Calculated properties

formula  symmetry  system  functional  result
Nd₄NaSe₅  #87  (001)-oriented surface  r2SCAN  r²SCAN ΔE_ads(H) 0.278 eV; energy of adsorption of CO (r²SCAN meta-GGA) -0.64 eV; difference in adsorption energy (H minus CO) at the r2SCAN level 0.92 eV
Cu₄Ti₃  #139  (001)-oriented surface, slab: large  learned potential, on a structure that it relaxed and DFT didn't  ΔE_F* (MLFF energy and relaxation, not DFT-relaxed) -1.109 eV
Mg2TeSe  R3m  Cu on Mg's site  the study of a defect (r²SCAN+rVV10, along one configuration coordinate)  FWHM of the defect emission band at room temperature 0.28 eV; HR factor of the defect 8.2
SnCu₂Y₂  #65  -  r2SCAN  elastic shear modulus 34 GPa; Young's modulus 89 GPa
Pd₂Mn  #62  -  r²SCAN, Reuss's bound at 300 K  bulk modulus (Reuss bound) at room temperature calculated with r²SCAN 144.4 GPa
Sc3Ni6Ge2  Im-3m  -  r²SCAN+rVV10  net magnetization 0.0 μB per atom
SrTi2O5  Pnma  -  HSE06  net magnetization 0.0 μB per atom
NbS  #187  (213̄1)-oriented surface  PBEsol  surface energy per unit area 1.2 J/m²